Within r2SCAN, YbMoO4Cl (P-1) is found to have an effective valence band density of states (300 K) of 5.2e+20 cm^-3, a splitting between the top valence band and the next same-spin band of 0.03 eV and a ΔE to VB top of opposite spin of 0.00 eV.

Within r2SCAN+rVV10, gallium neptunium chloride (GaNpCl4) (R-3m) is found to have an effective valence band density of states (300 K) of 8e+19 cm^-3, a splitting between the top valence band and the next same-spin band of 0.09 eV and a ΔE to VB top of opposite spin of 1.35 eV.

Within r2SCAN+U, MnBO3 (R-3) is found to have an effective valence band density of states (300 K) of 9.6e+19 cm^-3, a splitting between the top valence band and the next same-spin band of 0.03 eV and a ΔE to VB top of opposite spin of 1.50 eV.

lanthanum americium chloride (LaAmCl6) (P-6) was studied in r2SCAN+rVV10, where its effective valence band density of states (300 K) equals 1.6e+20 cm^-3, its splitting between the top valence band and the next same-spin band equals 0.07 eV and its ΔE to VB top of opposite spin equals 0.84 eV.

Within r2SCAN+U, Sr3Fe3TaSi2O14 (P321) is found to have an effective valence band density of states (300 K) of 1.2e+20 cm^-3, a splitting between the top valence band and the next same-spin band of 0.06 eV and a ΔE to VB top of opposite spin of 0.27 eV.

Within r2SCAN+U, Ba2Mg2MnF10 (C2/m) is found to have an effective valence band density of states (300 K) of 6.7e+20 cm^-3, a splitting between the top valence band and the next same-spin band of 0.22 eV and a ΔE to VB top of opposite spin of 2.66 eV.

Within r2SCAN+U, zinc vanadium fluoride (ZnVF5) (P2_1/c) is found to have an effective valence band density of states (300 K) of 1.9e+21 cm^-3, a splitting between the top valence band and the next same-spin band of 0.00 eV and a ΔE to VB top of opposite spin of 2.75 eV.

lithium plutonium oxide (LiPuO3) (Pnma) was studied in r2SCAN, where its effective valence band density of states (300 K) equals 5.4e+19 cm^-3, its splitting between the top valence band and the next same-spin band equals 0.11 eV and its ΔE to VB top of opposite spin equals 1.40 eV.

rubidium lanthanum neptunium sulfide (Rb2La2NpS6) (C2/m) was studied in r2SCAN+rVV10, where its effective valence band density of states (300 K) equals 4.9e+20 cm^-3, its splitting between the top valence band and the next same-spin band equals 0.00 eV and its ΔE to VB top of opposite spin equals 0.63 eV.

CaNiMoO(PO4)2 (Pnma) was studied in r2SCAN+U, where its effective valence band density of states (300 K) equals 1.7e+20 cm^-3, its splitting between the top valence band and the next same-spin band equals 0.00 eV and its ΔE to VB top of opposite spin equals 1.38 eV.

potassium magnesium molybdenum fluoride (KMgMoF6) (Imma) was studied in r2SCAN+U, where its effective valence band density of states (300 K) equals 2.6e+20 cm^-3, its splitting between the top valence band and the next same-spin band equals 0.23 eV and its ΔE to VB top of opposite spin equals 2.85 eV.

Within r2SCAN+rVV10, Na2PuSbSe4 (P2/m) is found to have an effective valence band density of states (300 K) of 3.4e+20 cm^-3, a splitting between the top valence band and the next same-spin band of 0.00 eV and a ΔE to VB top of opposite spin of 0.48 eV.